- chlorine substituting for oxygen in amorphous indium zinc oxide with In:Zn = 1:1: HSE06 (remark: a learned potential made the glass; not checked against measurements; the sites that gave a value needn't be typical; some of the neutral vacancies are shallow in r2SCAN, and may ionise in a larger cell) standard deviation over sites of the Fermi level, counted upwards from the conduction band minimum, at which the ion takes two electrons and parts into a neutral O vacancy and a distant ion (charge +1) 0.19 eV
- chlorine substituting for oxygen in amorphous indium gallium oxide with In:Ga = 1:5: r2SCAN (remark: a learned potential made the glass; not checked against measurements; the sites that gave a value needn't be typical) standard deviation over sites of the Fermi level, counted upwards from the conduction band minimum, at which the ion takes two electrons and parts into a neutral O vacancy and a distant ion (charge +1) 0.30 eV
- substitutional Cl at the O site in amorphous In<sub>2</sub>O<sub>3</sub>: r2SCAN (remark: a learned potential made the glass; not checked against measurements; the sites that gave a value needn't be typical; some of the neutral vacancies are shallow in r2SCAN, and may ionise in a larger cell) standard deviation over sites of the Fermi level, counted upwards from the conduction band minimum, at which the ion takes two electrons and parts into a neutral O vacancy and a distant ion (charge +1) 0.11 eV
- fluorine substituting for oxygen in amorphous gallium zinc oxide with Ga:Zn = 1:2: HISS (remark: a learned potential made the glass; not checked against measurements) standard deviation over sites of the Fermi level, counted upwards from the conduction band minimum, at which the ion takes two electrons and parts into a neutral O vacancy and a distant ion (charge +1) 0.25 eV